Calculated properties

rev-vdW-DF2 gives Y2InN3 [C2/c] (remark: doubtful: it includes the strain energy of another functional's geometry) an energy difference ΔE with respect to the Immm ordered configuration of 1.782 meV/atom.